First-principles data

crystal & symmetry & system & functional & result \\
\hline
CuC2N3 & Cmcm & - & DFT-r2SCAN & calculated Kane energy at the minimum direct band gap 1.82 eV \\
orthorhombic Sc$_{2}$W$_{3}$O$_{12}$ & - & - & DFT-r2SCAN & calculated Kane energy at the minimum direct band gap 0.21 eV \\
Sr3Al3TaSi2O14 & P321 & gap: HSE06, wavelength: 470, thickness: 500 & DFT-r2SCAN & calculated Kane energy at the minimum direct band gap 1.04 eV \\
Ba$_{3}$Ga$_{4}$O$_{9}$ & #2 & gap: HSE06, wavelength: 589, thickness: 500 & DFT-r2SCAN & calculated Kane energy at the minimum direct band gap 0.00 eV \\
Gd$_{3}$CuO$_{6}$ & #2 & gap: HSE06, wavelength: 589, thickness: 30 & r2SCAN+U & calculated Kane energy at the minimum direct band gap 0.01 eV \\
InSe$_{2}$ & #12 & - & DFT-r2SCAN & calculated Kane energy at the minimum direct band gap 0.02 eV \\
Ga$_{8}$SbAs$_{7}$ & #216 & - & DFT-r2SCAN & calculated Kane energy at the minimum direct band gap 11.05 eV \\
CuGePS & #29 & - & r2SCAN+rVV10 & calculated Kane energy at the minimum direct band gap 0.00 eV \\
Hg$_{2}$WO$_{4}$ & #15 & - & DFT-r2SCAN & calculated Kane energy at the minimum direct band gap 1.71 eV \\
CuNbO$_{3}$F & #2 & - & r2SCAN+U & calculated Kane energy at the minimum direct band gap 0.00 eV; calculated blueshift of the optical absorption onset from the electronic band gap 0.12 eV; refractive-index anisotropy at 589 nm 0.426; n(589 nm) 2.38 \\
BaZn$_{2}$O$_{3}$ & #71 & gap: HSE06, wavelength: 589, thickness: 500 & DFT-r2SCAN & calculated Kane energy at the minimum direct band gap 1.84 eV \\
AgMg$_{2}$AlTe$_{4}$ & #121 & - & r2SCAN+rVV10 & calculated Kane energy at the minimum direct band gap 3.35 eV \\
MgZnSe$_{2}$ & #31 & - & DFT-r2SCAN & calculated Kane energy at the minimum direct band gap 8.26 eV \\
Bi$_{2}$Si$_{3}$O$_{9}$ & #176 & - & DFT-r2SCAN & calculated Kane energy at the minimum direct band gap 0.00 eV \\
Mg2PN3 & Cmc21 & - & DFT-r2SCAN & calculated Kane energy at the minimum direct band gap 0.09 eV \\
CdZn$_{4}$Se$_{5}$ & #119 & - & DFT-r2SCAN & calculated Kane energy at the minimum direct band gap 7.75 eV \\
wolframite InTaO4 & P2/c & - & DFT-r2SCAN & calculated Kane energy at the minimum direct band gap 0.19 eV \\
cubic BaZrO3 & Pm-3m & - & DFT-r2SCAN & calculated Kane energy at the minimum direct band gap 0.78 eV \\
Al$_{2}$GeO$_{4}$ & #40 & gap: HSE06, wavelength: 589, thickness: 500 & DFT-r2SCAN & calculated Kane energy at the minimum direct band gap 2.04 eV \\
Mg$_{3}$CdSe$_{4}$ & #215 & gap: HSE06, wavelength: 589, thickness: 500 & r2SCAN+rVV10 & calculated Kane energy at the minimum direct band gap 11.21 eV \\
K$_{4}$CdP$_{2}$ & #166 & - & DFT-r2SCAN & calculated Kane energy at the minimum direct band gap 0.00 eV \\
Sr$_{3}$Sc$_{2}$Ge$_{3}$O$_{12}$ & #230 & - & DFT-r2SCAN & calculated Kane energy at the minimum direct band gap 0.72 eV \\
melilite-type Ba$_{2}$MgGe$_{2}$O$_{7}$ & - & gap: HSE06, wavelength: 193, thickness: 500 & DFT-r2SCAN & calculated Kane energy at the minimum direct band gap 0.44 eV \\
CuNb2O6 & Pbcn & - & r2SCAN+U & calculated Kane energy at the minimum direct band gap 0.02 eV; calculated blueshift of the optical absorption onset from the electronic band gap 0.09 eV; refractive-index anisotropy at 589 nm 0.105; n(589 nm) 2.57 \\